Relaxed structures from a DFT study of an Al vacancy near the interface of Si3N4 on the polar faces of Al0.25Ga0.75N

They can include metastable forms and reference structures, such as a clean host or a free molecule. Learned potentials proposed many of the starting structures, and made any amorphous part.

A periodic cell (Al19Ga55H21N146Si50, charge +3), relaxed in r2SCAN:
291
Lattice="11.4786 0 0 -0.4415 11.4701 0 -0.3003 -0.2072 23.7841" pbc="T T T"
H 7.283 10.327 0.019
N 10.188 1.204 0.479
N 0.031 6.633 0.536
N 9.166 4.406 0.684
N 6.983 1.987 0.805
N 3.821 2.717 0.835
N 0.737 3.523 0.843
N 6.076 5.028 0.754
N 2.115 8.908 0.829
N 10.553 9.691 0.819
N 4.291 11.088 0.778
N 8.291 7.373 0.91
N 5.234 8.047 0.893
N 1.626 0.434 0.973
N 3.081 5.803 0.978
N 7.462 10.429 1.007
Ga 8.742 2.503 1.264
Ga 10.123 7.867 1.328
Al 9.24 10.977 1.33
Ga 6.529 0.273 1.429
Al 0.375 1.698 1.377
Ga 5.676 3.201 1.404
Ga 10.94 4.876 1.415
Ga 7.826 5.578 1.443
Al 4.772 6.281 1.447
Ga 1.764 7.07 1.378
Al 0.825 10.183 1.42
Ga 3.364 0.9 1.459
Ga 2.553 4.077 1.472
Ga 6.978 8.637 1.54
Ga 3.896 9.332 1.49
N 9.222 10.959 3.242
N 0.354 1.762 3.286
N 8.788 2.518 3.265
N 10.963 4.85 3.324
N 10.097 7.853 3.281
N 0.857 10.1 3.324
N 6.518 0.217 3.367
N 3.47 0.961 3.397
N 5.654 3.328 3.353
N 2.562 4.069 3.414
N 7.815 5.557 3.361
N 4.812 6.336 3.359
N 1.733 7.125 3.357
N 6.942 8.623 3.444
N 3.894 9.329 3.406
Ga 6.989 2.02 3.939
Al 3.036 5.845 3.933
Ga 10.536 9.66 3.925
Ga 1.666 0.461 3.968
Ga 10.101 1.253 3.984
Ga 3.897 2.762 3.987
Ga 0.792 3.516 4.008
Ga 9.19 4.3 3.952
Al 6.081 5.067 3.973
Ga -0.04 6.625 3.987
Ga 8.327 7.355 3.973
Al 5.211 8.091 4.01
Al 2.139 8.873 3.99
Ga 7.448 10.444 3.969
Ga 4.338 11.147 4.032
N 2.996 5.866 5.847
N 1.68 0.481 5.944
N 10.118 1.253 5.949
N 6.976 1.97 5.901
N 3.889 2.766 5.919
N 9.243 4.321 5.895
N 6.1 5.058 5.856
N -0.029 6.586 5.931
N 8.335 7.378 5.907
N 5.191 8.142 5.887
N 2.172 8.864 5.88
N 10.53 9.67 5.865
N 7.417 10.472 5.918
N 0.769 3.54 5.974
N 4.367 11.133 5.972
Al 6.539 0.225 6.532
Ga 8.747 2.525 6.503
Ga 5.661 3.275 6.536
Ga 2.577 4.075 6.511
Al 10.969 4.836 6.506
Ga 7.867 5.58 6.492
Ga 4.774 6.339 6.516
Al 1.72 7.12 6.49
Ga 10.111 7.897 6.527
Ga 6.973 8.658 6.497
Al 3.892 9.375 6.52
Ga 9.207 10.925 6.531
Ga 3.453 0.969 6.574
Ga 0.833 10.147 6.557
Ga 0.403 1.735 6.726
N 6.548 0.222 8.442
N 8.691 2.555 8.441
N 10.955 4.887 8.394
N 7.824 5.588 8.43
N 1.737 7.107 8.386
N 6.941 8.64 8.444
N 3.929 9.341 8.419
N 3.635 1.077 8.456
N 5.626 3.328 8.495
N 2.627 4.054 8.47
N 4.835 6.345 8.479
N 10.092 7.95 8.472
N 0.805 10.001 8.457
N 9.198 10.927 8.484
N 0.314 1.834 8.754
Ga 9.187 4.346 9.017
Al 6.113 5.065 9.043
Ga -0.043 6.67 9.021
Ga 8.309 7.385 9.009
Al 5.228 8.111 9.031
Ga 9.961 1.26 9.054
Ga 6.94 2.02 9.084
Al 3.895 2.796 9.102
Ga 0.837 3.679 9.051
Ga 3.044 5.849 9.086
Ga 2.171 8.883 9.127
Ga 7.426 10.407 9.074
Ga 4.296 11.14 9.059
Ga 10.565 9.746 9.196
Al 0.447 1.698 10.756
N 9.204 4.32 10.944
N 6.139 5.022 10.942
N 8.348 7.396 10.924
N 5.215 8.109 10.928
N 10.095 1.291 11.041
N 3.91 2.779 11.023
N 2.983 5.858 11.045
N -0.01 6.659 10.95
N 7.451 10.414 11.037
N 4.25 11.066 11.021
N 7.052 1.988 11.065
N 0.848 3.536 11.076
N 2.181 8.83 11.107
N 10.576 9.772 11.224
Ga 10.975 4.87 11.502
Ga 4.8 6.291 11.549
Ga 6.494 0.168 11.561
Al 8.82 2.581 11.567
Ga 5.705 3.256 11.629
Ga 7.875 5.632 11.564
Ga 10.101 7.909 11.59
Ga 6.991 8.61 11.566
Al 3.932 9.277 11.627
Ga 3.56 1.001 11.704
Al 1.675 7.075 11.67
Ga 9.149 11.038 11.746
N 1.644 0.567 11.767
Ga 2.601 4.074 11.754
Ga 0.925 10.059 11.947
H 1.443 0.855 12.735
N 6.109 -0.06 13.387
H 4.037 1.242 13.366
N 8.952 2.939 13.379
N 10.787 5.198 13.439
N 8.073 5.778 13.492
N 5.009 6.113 13.459
N 9.993 7.807 13.493
N 6.977 8.288 13.46
N 1.406 7.108 13.557
N 4.049 8.681 13.581
N 5.597 3.17 13.717
N 2.973 4.274 13.667
N 9.022 -0.008 13.802
H -0.026 4.524 13.844
Si 9.146 4.561 13.922
N 1.552 9.766 13.865
H 6.568 3.393 13.961
Si 8.392 7.422 14.011
H 4.242 9.613 13.986
Si -0.218 6.823 14.115
Si 5.489 7.629 14.053
Si 4.6 4.647 14.214
Si 5.505 1.295 14.333
H 0.454 2.63 14.327
Si 2.384 8.303 14.335
H 9.311 10.96 14.352
Si 8.803 1.714 14.548
Si 6.951 11.164 14.473
N 0.538 3.39 14.992
N 7.207 1.366 15.084
Si 2.151 3.925 15.13
Si 0.87 10.561 15.136
N 1.482 0.791 15.297
N 9.188 4.322 15.594
N 10.649 10.617 15.556
N 4.62 0.442 15.74
N 10.074 1.828 15.749
N 3.321 2.742 15.701
N 8.463 7.857 15.719
N 5.684 7.643 15.767
N 6.572 10.168 15.786
N 4.71 4.819 15.948
N -0.387 6.787 15.872
Si 10.589 3.45 16.026
N 2.8 8.028 16.034
Si -0.145 0.785 16.137
Si 2.984 1.155 16.103
H 9.021 5.116 16.198
N 1.945 5.261 16.253
Si 7.031 8.583 16.301
Si 4.53 3.328 16.825
Si 9.801 7.58 16.756
Si 4.373 7.913 16.768
N 1.282 10.042 16.779
Si 5.256 10.868 16.762
H 6.397 2.03 16.903
Si 0.481 5.746 17.012
Si 3.446 5.388 17.06
Si -0.378 10.192 17.18
N 4.226 9.573 17.375
N 11.066 4.196 17.465
Si 2.495 9.158 17.472
N 5.66 2.316 17.555
N 2.547 1.346 17.749
H 6.807 6.037 17.691
N 10.298 8.902 17.813
N -0.163 0.315 17.865
N 6.828 0.109 18.028
N 3.478 3.982 18.036
N 9.398 6.429 17.953
N 4.056 6.687 17.964
N 7.072 8.761 18.013
H 1.981 0.612 18.151
N 0.6 6.733 18.451
H 8.709 2.135 18.555
Si 7.923 5.979 18.647
Si 7.355 10.355 18.739
Si 2.655 2.707 18.781
Si 10.052 3.873 18.908
Si 5.881 1.258 19.01
N 9.63 2.198 18.982
N 8.353 4.42 19.2
Si 10.564 6.501 19.238
N 2.1 8.835 19.197
Si 10.344 0.68 19.288
N 8.963 10.666 19.362
Si 10.091 9.294 19.506
Si 6.497 8.123 19.577
Si 4.273 6.268 19.688
N 4.964 -0.094 19.812
N 1.307 3.013 19.836
Si 1.603 7.253 19.798
N 3.834 2.267 19.928
N 10.936 4.962 19.932
N 5.42 4.89 20.004
N 2.563 5.846 20.133
N 7.501 6.86 20.104
N 4.89 7.912 20.131
N 6.394 2.466 20.209
N 9.884 7.762 20.185
N 6.631 9.749 20.18
N 2.128 0.309 20.35
Si 7.111 4.029 20.296
Si 1.705 10.052 20.442
Si 1.133 4.64 20.481
N -0.043 9.874 20.464
Si 3.761 0.723 20.646
Si 4.883 3.358 20.598
Si 4.772 9.721 20.671
Si 1.111 1.578 20.915
N 10.974 0.921 21.004
H -0.406 10.683 20.989
Si 8.681 7.36 21.347
N 0.678 7.351 21.4
H 0.16 8.231 21.378
N 3.12 9.867 21.538
Si 7.248 10.093 21.781
N 8.353 0.281 22.018
N 7.335 4.306 22.032
N 0.772 4.819 22.191
N 9.538 6.013 22.214
N 8.193 8.741 22.181
H 7.547 0.828 22.343
N 4.059 0.938 22.322
N 4.486 3.638 22.25
N 5.516 10.143 22.266
Si 9.793 1.25 22.387
N 1.65 2.274 22.406
N 10.099 3.029 22.376
H 5.452 6.13 22.372
Si -0.175 6.229 22.512
Si 8.945 4.391 22.697
Si 5.75 4.744 22.789
Si 4.037 10.826 22.818
Si 3.41 2.405 22.901
Si 0.353 3.34 22.905
H 1.888 8.683 23.591
H 10.198 9.467 23.579
H 7.926 7.328 23.685
H 4.971 7.903 23.656

A periodic cell (Al19Ga55H21N146Si50, net moment 3 μB), relaxed in r2SCAN:
291
Lattice="11.4786 0 0 -0.4415 11.4701 0 -0.3003 -0.2072 23.7841" pbc="T T T"
H 7.285 10.353 0.017
N 10.203 1.202 0.478
N 0.045 6.638 0.531
N 9.176 4.411 0.678
N 6.991 1.988 0.786
N 3.832 2.716 0.84
N 0.75 3.522 0.847
N 6.09 5.029 0.759
N 2.126 8.911 0.846
N 10.568 9.694 0.827
N 4.304 11.088 0.778
N 1.639 0.427 0.943
N 3.101 5.801 0.946
N 8.304 7.38 0.903
N 5.241 8.049 0.897
N 7.472 10.436 1.005
Ga 8.744 2.501 1.255
Ga 10.142 7.865 1.32
Al 9.253 10.982 1.321
Ga 6.534 0.287 1.432
Al 0.408 1.682 1.372
Ga 5.687 3.194 1.405
Ga 10.954 4.877 1.407
Ga 7.838 5.582 1.435
Al 4.764 6.276 1.44
Ga 1.794 7.056 1.365
Al 0.845 10.204 1.429
Ga 3.357 0.898 1.459
Ga 2.578 4.096 1.475
Ga 6.988 8.641 1.527
Ga 3.906 9.34 1.499
N 9.233 10.961 3.236
N 0.371 1.759 3.293
N 8.802 2.522 3.262
N 10.976 4.852 3.32
N 10.108 7.853 3.277
N 0.872 10.102 3.343
N 6.522 0.217 3.377
N 3.487 0.962 3.406
N 5.658 3.331 3.362
N 2.578 4.059 3.427
N 7.827 5.561 3.355
N 4.83 6.343 3.359
N 1.744 7.126 3.358
N 6.953 8.625 3.434
N 3.908 9.337 3.423
Ga 7.003 2.026 3.924
Ga 9.205 4.303 3.944
Al 3.049 5.843 3.913
Ga 10.547 9.66 3.915
Ga 1.691 0.469 3.981
Ga 10.115 1.258 3.975
Ga 3.906 2.752 4.019
Ga 0.804 3.516 4.003
Al 6.092 5.071 3.962
Ga -0.024 6.625 3.978
Ga 8.338 7.357 3.964
Al 5.226 8.091 4.004
Al 2.149 8.866 3.985
Ga 7.46 10.445 3.957
Ga 4.342 11.161 4.063
N 6.116 5.066 5.845
N 3.012 5.868 5.837
N 10.127 1.25 5.945
N 6.996 1.976 5.888
N 9.257 4.329 5.891
N -0.015 6.586 5.928
N 8.344 7.381 5.902
N 5.208 8.144 5.884
N 2.186 8.863 5.881
N 10.539 9.665 5.861
N 7.433 10.468 5.905
N 1.705 0.487 5.987
N 3.9 2.742 5.971
N 0.775 3.541 5.973
N 4.373 11.149 6.026
Al 6.574 0.233 6.514
Ga 8.763 2.531 6.49
Ga 5.687 3.283 6.514
Ga 2.584 4.077 6.495
Al 10.982 4.837 6.502
Ga 7.88 5.584 6.488
Ga 4.788 6.338 6.508
Al 1.734 7.115 6.48
Ga 10.12 7.893 6.519
Ga 6.989 8.663 6.498
Al 3.908 9.371 6.511
Ga 0.84 10.149 6.505
Ga 9.218 10.924 6.527
Ga 3.453 0.968 6.714
Ga 0.403 1.739 6.727
N 6.626 0.236 8.413
N 8.704 2.57 8.428
N 2.636 4.065 8.448
N 10.972 4.886 8.391
N 7.84 5.599 8.427
N 1.747 7.117 8.379
N 3.954 9.32 8.406
N 0.792 9.932 8.436
N 5.671 3.358 8.465
N 4.848 6.341 8.473
N 10.106 7.949 8.467
N 6.958 8.649 8.452
N 9.214 10.924 8.484
N 3.624 1.044 8.699
N 0.309 1.825 8.753
Ga 9.955 1.263 9.042
Al 3.955 2.86 9.041
Ga 0.853 3.67 9.047
Ga 9.204 4.354 9.013
Al 6.136 5.076 9.048
Ga -0.032 6.665 9.02
Ga 8.325 7.387 9.014
Al 5.252 8.096 9.035
Ga 4.449 11.091 8.999
Ga 6.961 2.04 9.074
Ga 3.051 5.85 9.086
Ga 2.218 8.855 9.139
Ga 7.452 10.416 9.102
Ga 10.531 9.725 9.219
Al 0.397 1.711 10.749
Ga 3.4 0.932 10.799
N 9.21 4.333 10.941
N 6.139 5.018 10.946
N -0.001 6.663 10.947
N 8.351 7.399 10.928
N 5.222 8.098 10.926
N 10.066 1.291 11.031
N 7.055 2.019 11.046
N 3.914 2.807 10.957
N 2.98 5.855 11.036
N 4.32 11.032 11.001
N 0.845 3.531 11.07
N 2.196 8.831 11.104
N 7.427 10.441 11.078
N 10.575 9.769 11.224
Ga 10.986 4.875 11.501
Ga 6.484 0.237 11.608
N 1.656 0.539 11.58
Al 8.818 2.596 11.553
Ga 5.676 3.242 11.634
Ga 7.871 5.633 11.582
Ga 4.796 6.283 11.554
Ga 10.105 7.907 11.6
Ga 6.994 8.616 11.574
Al 3.946 9.274 11.621
Al 1.684 7.072 11.676
Ga 2.608 4.054 11.757
Ga 9.147 11.04 11.778
Ga 0.924 10.059 11.955
H 1.784 0.908 12.531
H 3.735 1.212 13.415
N 9.011 2.936 13.364
N 10.812 5.205 13.436
N 6.159 0.317 13.491
N 8.091 5.767 13.503
N 5.005 6.124 13.456
N 10.004 7.819 13.497
N 6.986 8.271 13.454
N 2.97 4.268 13.637
N 1.41 7.134 13.55
N 4.068 8.703 13.577
N 5.507 3.128 13.723
N 9.014 0.005 13.802
H 0.007 4.536 13.838
Si 9.174 4.567 13.922
N 1.576 9.792 13.864
H 6.484 3.205 14.02
Si 8.405 7.417 14.007
Si 5.501 7.621 14.048
H 4.24 9.613 14.029
Si -0.205 6.838 14.112
Si 4.947 1.331 14.246
Si 4.573 4.662 14.191
H 0.489 2.61 14.327
Si 2.392 8.312 14.339
H 9.273 10.933 14.353
Si 8.967 1.722 14.538
Si 6.934 11.329 14.581
N 0.58 3.388 14.969
Si 2.199 3.902 15.094
Si 0.883 10.562 15.141
N 1.485 0.789 15.334
N 7.453 1.442 15.314
N 9.245 4.312 15.588
N 10.662 10.61 15.571
N 3.381 2.672 15.668
N 8.468 7.879 15.713
N 4.54 0.376 15.768
N 10.168 1.839 15.764
N 5.69 7.655 15.761
N 6.519 10.192 15.752
N 4.695 4.804 15.93
N -0.376 6.796 15.868
Si 10.658 3.466 16.023
N 2.804 8.029 16.027
Si -0.101 0.767 16.171
Si 2.951 1.141 16.181
H 9.06 5.092 16.204
N 1.956 5.244 16.229
Si 7.03 8.609 16.281
Si 4.53 3.312 16.819
Si 9.804 7.581 16.751
Si 4.374 7.909 16.764
N 1.298 10.037 16.785
Si 5.214 10.847 16.776
H 6.378 2.018 16.877
Si 3.447 5.376 17.046
Si 0.512 5.755 17.003
Si -0.361 10.174 17.191
N 4.24 9.547 17.414
N -0.376 4.205 17.468
Si 2.509 9.145 17.476
N 5.665 2.314 17.553
H 6.818 6.035 17.676
N 2.505 1.367 17.799
N 10.302 8.895 17.817
N -0.148 0.295 17.884
N 9.402 6.419 17.934
N 6.833 0.108 18.016
N 3.477 3.975 18.022
N 4.06 6.675 17.954
N 7.081 8.776 17.995
H 1.962 0.635 18.232
N 0.614 6.739 18.441
H 8.733 2.138 18.529
Si 7.928 5.981 18.64
Si 7.36 10.358 18.735
Si 2.651 2.737 18.804
Si 10.066 3.881 18.904
Si 5.901 1.266 19
N 9.65 2.2 18.965
N 8.355 4.417 19.187
Si 10.57 6.506 19.222
N 2.101 8.836 19.203
Si 10.354 0.678 19.297
N 8.967 10.667 19.364
Si 10.098 9.286 19.517
Si 6.498 8.122 19.564
Si 4.276 6.265 19.681
N 4.965 -0.073 19.802
N 1.288 3.024 19.836
Si 1.606 7.254 19.805
N 10.929 4.972 19.929
N 3.811 2.291 19.962
N 5.421 4.888 20.005
N 2.566 5.845 20.131
N 7.495 6.856 20.086
N 4.891 7.915 20.121
N 6.397 2.467 20.211
N 9.897 7.755 20.175
N 6.63 9.75 20.17
Si 7.111 4.034 20.289
N 2.132 0.312 20.368
Si 1.711 10.055 20.449
Si 1.118 4.647 20.483
N -0.037 9.881 20.465
Si 4.892 3.358 20.607
Si 3.767 0.735 20.651
Si 4.774 9.73 20.661
Si 1.12 1.589 20.922
N 10.982 0.928 21.002
H -0.394 10.698 20.979
Si 8.689 7.359 21.323
N 0.705 7.357 21.411
H 0.166 8.222 21.372
N 3.133 9.873 21.535
Si 7.256 10.089 21.773
N 8.365 0.276 22.02
N 7.347 4.311 22.026
N 0.768 4.823 22.189
N 9.542 6.02 22.211
N 8.2 8.738 22.163
N 4.07 0.941 22.326
N 4.505 3.638 22.261
N 5.525 10.146 22.259
H 7.564 0.818 22.367
Si 9.807 1.248 22.394
N 1.666 2.293 22.401
N 10.108 3.03 22.379
H 5.471 6.129 22.377
Si -0.167 6.239 22.507
Si 8.956 4.396 22.69
Si 5.763 4.742 22.794
Si 4.047 10.83 22.817
Si 3.42 2.409 22.906
Si 0.367 3.345 22.909
H 1.898 8.698 23.608
H 10.236 9.478 23.586
H 7.946 7.331 23.676
H 4.965 7.907 23.661

A periodic cell (Al19Ga55H21N146Si50, charge -3), relaxed in r2SCAN:
291
Lattice="11.4786 0 0 -0.4415 11.4701 0 -0.3003 -0.2072 23.7841" pbc="T T T"
H 7.269 10.316 0.012
N 10.201 1.201 0.46
N 0.045 6.634 0.532
N 6.991 1.978 0.741
N 9.174 4.413 0.673
N 3.834 2.715 0.828
N 0.752 3.526 0.826
N 6.094 5.027 0.763
N 2.131 8.899 0.818
N 10.565 9.683 0.805
N 4.305 11.08 0.77
N 1.643 0.419 0.891
N 3.109 5.808 0.896
N 8.306 7.375 0.915
N 5.249 8.042 0.901
N 7.472 10.424 0.994
Ga 8.731 2.5 1.255
Ga 10.144 7.865 1.341
Al 9.254 10.969 1.318
Ga 6.537 0.284 1.438
Al 0.418 1.675 1.355
Ga 5.692 3.178 1.412
Ga 10.954 4.871 1.405
Ga 1.805 7.05 1.374
Al 0.849 10.197 1.405
Ga 3.352 0.893 1.47
Ga 2.592 4.106 1.465
Ga 7.835 5.577 1.454
Al 4.76 6.269 1.454
Ga 3.903 9.334 1.505
Ga 6.986 8.637 1.552
N 0.359 1.766 3.242
N 8.79 2.521 3.24
N 9.234 10.943 3.22
N 5.668 3.316 3.339
N 10.958 4.854 3.304
N 10.103 7.845 3.285
N 0.869 10.069 3.29
N 6.53 0.215 3.357
N 3.491 0.952 3.381
N 2.571 4.064 3.384
N 7.823 5.551 3.365
N 4.82 6.32 3.362
N 1.736 7.104 3.353
N 6.947 8.617 3.45
N 3.896 9.31 3.405
Ga 10.111 1.249 3.945
Ga 6.99 2.013 3.945
Al 3.039 5.821 3.95
Ga 10.566 9.662 3.934
Ga 1.697 0.45 3.997
Ga 0.812 3.517 3.962
Ga 9.2 4.288 3.957
Al 6.08 5.043 3.985
Ga -0.03 6.614 3.992
Ga 8.331 7.349 3.985
Al 5.208 8.078 4.023
Al 2.143 8.858 3.986
Ga 7.452 10.449 3.982
Ga 3.894 2.736 4.068
Ga 4.332 11.162 4.128
N 1.53 0.425 5.85
N 10.063 1.258 5.885
N 6.99 1.963 5.897
N 3.919 2.897 5.913
N 0.765 3.566 5.904
N 9.253 4.311 5.902
N 6.138 5.047 5.859
N 2.981 5.878 5.854
N -0.034 6.563 5.94
N 8.336 7.362 5.914
N 5.203 8.072 5.893
N 2.166 8.844 5.878
N 10.533 9.621 5.871
N 7.479 10.454 5.92
N 4.53 10.977 5.962
Al 6.545 0.2 6.503
Ga 0.409 1.736 6.511
Ga 8.742 2.506 6.51
Ga 5.629 3.235 6.519
Ga 2.586 4.032 6.504
Al 10.986 4.806 6.517
Ga 7.872 5.566 6.495
Ga 4.774 6.287 6.507
Al 1.721 7.113 6.49
Ga 10.108 7.876 6.525
Ga 6.965 8.659 6.486
Al 3.912 9.368 6.489
Ga 0.86 10.18 6.503
Ga 9.251 10.927 6.52
N 6.575 0.227 8.421
N 10.987 4.807 8.421
N 7.833 5.566 8.438
N 1.721 7.103 8.387
N 6.947 8.632 8.443
N 3.92 9.3 8.396
N 0.36 1.761 8.495
N 8.743 2.519 8.462
N 5.652 3.303 8.494
N 2.597 4.035 8.487
N 4.829 6.311 8.481
N 10.099 7.909 8.475
N 0.827 10.135 8.491
N 9.228 10.925 8.489
Ga 4.337 11.121 8.929
N 3.467 1.029 8.978
Ga 9.198 4.32 9.025
Al 6.115 5.039 9.047
Ga -0.04 6.613 9.022
Ga 8.311 7.369 9.009
Al 5.224 8.088 9.016
Ga 1.668 0.456 9.071
Ga 10.073 1.252 9.099
Ga 6.967 2.005 9.094
Al 3.914 2.814 9.062
Ga 0.845 3.533 9.122
Ga 3.019 5.825 9.086
Ga 2.161 8.864 9.101
Ga 7.44 10.417 9.064
Ga 10.556 9.691 9.177
N 6.146 5.025 10.943
N 8.351 7.393 10.926
N 5.222 8.086 10.913
N 3.934 2.864 11.029
N 9.199 4.322 10.958
N 2.966 5.862 11.046
N -0.014 6.653 10.955
N 7.449 10.413 11.034
N 4.325 10.995 10.966
Ga 3.483 0.971 11.053
N 10.065 1.308 11.056
N 7.035 1.984 11.08
N 0.824 3.506 11.14
N 2.183 8.821 11.086
N 1.626 0.452 11.162
N 10.562 9.757 11.212
Ga 10.974 4.874 11.518
Ga 4.791 6.281 11.55
Ga 6.47 0.154 11.591
Al 8.779 2.584 11.579
Ga 7.867 5.635 11.575
Ga 10.102 7.913 11.597
Ga 6.987 8.611 11.556
Al 3.941 9.273 11.593
Al 0.34 1.727 11.675
Ga 5.694 3.263 11.678
Al 1.676 7.087 11.672
Ga 9.135 11.034 11.743
Ga 2.612 4.074 11.797
Ga 0.949 10.133 11.873
H 0.168 1.58 13.257
N 6.088 -0.095 13.412
N 8.948 2.958 13.389
N 10.801 5.211 13.456
N 8.084 5.784 13.499
N 4.991 6.147 13.458
N 9.998 7.827 13.5
N 6.985 8.291 13.453
H 4.084 1.344 13.552
N 1.401 7.16 13.554
N 4.058 8.709 13.562
N 5.624 3.257 13.712
N 2.959 4.29 13.678
N 9.004 0.012 13.811
N 1.576 9.832 13.837
H -0.008 4.545 13.868
Si 9.152 4.574 13.927
H 4.269 9.659 13.918
H 6.583 3.486 13.982
Si 8.398 7.426 14.001
Si 5.488 7.644 14.039
Si -0.208 6.85 14.112
Si 4.58 4.673 14.2
Si 5.394 1.271 14.312
H 0.438 2.665 14.288
Si 2.393 8.354 14.316
H 9.303 10.988 14.351
Si 6.927 11.213 14.494
Si 8.787 1.732 14.562
N 0.555 3.39 15.016
N 7.194 1.397 15.096
Si 2.183 3.894 15.126
Si 0.9 10.61 15.121
N 1.517 0.812 15.387
N 10.672 10.646 15.544
N 9.205 4.336 15.6
N 3.365 2.731 15.732
N 8.468 7.868 15.717
N 4.625 0.408 15.815
N 10.07 1.842 15.773
N 5.691 7.662 15.758
N 6.589 10.188 15.807
N 4.709 4.841 15.948
N -0.379 6.799 15.873
Si 10.609 3.458 16.021
N 2.811 8.053 16.015
Si -0.118 0.815 16.127
Si 3.023 1.163 16.161
H 9.059 5.137 16.2
N 1.951 5.25 16.263
Si 7.036 8.602 16.293
Si 9.809 7.594 16.748
Si 4.547 3.342 16.829
Si 4.375 7.925 16.755
N 1.291 10.035 16.772
Si 5.255 10.857 16.786
H 6.382 2.018 16.864
Si 0.499 5.752 17.005
Si 3.45 5.389 17.056
Si -0.362 10.21 17.162
N 4.256 9.554 17.424
N 11.063 4.211 17.467
Si 2.516 9.165 17.458
N 5.705 2.355 17.562
H 6.812 6.051 17.688
N 2.575 1.356 17.805
N 10.306 8.923 17.8
N -0.157 0.325 17.865
N 9.398 6.444 17.942
N 6.864 0.121 18.04
N 4.057 6.697 17.957
N 7.093 8.765 18.013
N 3.509 4.004 18.062
H 2.008 0.628 18.21
N 0.605 6.746 18.446
H 8.76 2.135 18.464
Si 7.927 5.998 18.645
Si 7.374 10.36 18.737
Si 2.669 2.74 18.792
Si 10.056 3.888 18.904
Si 5.928 1.283 18.995
N 9.632 2.208 18.984
N 8.35 4.433 19.19
Si 10.566 6.514 19.226
N 2.103 8.846 19.197
Si 10.358 0.69 19.284
N 8.979 10.672 19.37
Si 10.112 9.299 19.502
Si 6.501 8.128 19.575
Si 4.274 6.279 19.675
N 4.977 -0.05 19.803
N 1.286 3.033 19.815
Si 1.603 7.268 19.799
N 10.922 4.979 19.929
N 3.795 2.315 19.992
N 5.425 4.908 20.015
N 2.563 5.861 20.131
N 7.499 6.863 20.101
N 4.895 7.923 20.13
N 6.393 2.486 20.218
N 9.901 7.773 20.172
N 6.638 9.756 20.173
Si 7.107 4.052 20.293
N 2.14 0.321 20.368
Si 1.72 10.066 20.44
Si 1.116 4.654 20.47
N -0.028 9.891 20.46
Si 3.774 0.75 20.65
Si 4.89 3.377 20.611
Si 4.781 9.749 20.656
Si 1.125 1.602 20.908
N 10.985 0.939 20.996
H -0.386 10.71 20.97
Si 8.696 7.373 21.325
N 0.704 7.368 21.415
H 0.167 8.235 21.378
N 3.14 9.883 21.526
Si 7.258 10.101 21.774
N 8.364 0.288 22.013
N 7.349 4.324 22.028
N 0.768 4.832 22.176
N 9.546 6.031 22.21
N 8.206 8.752 22.163
N 4.075 0.946 22.323
N 4.51 3.65 22.265
N 5.528 10.157 22.253
H 7.573 0.815 22.407
Si 9.805 1.259 22.391
N 1.671 2.308 22.383
N 10.107 3.04 22.368
H 5.478 6.135 22.384
Si -0.163 6.245 22.513
Si 8.957 4.405 22.692
Si 5.766 4.748 22.807
Si 4.05 10.836 22.82
Si 3.425 2.413 22.904
Si 0.371 3.353 22.899
H 1.914 8.667 23.582
H 10.208 9.452 23.566
H 7.944 7.323 23.69
H 4.979 7.89 23.666
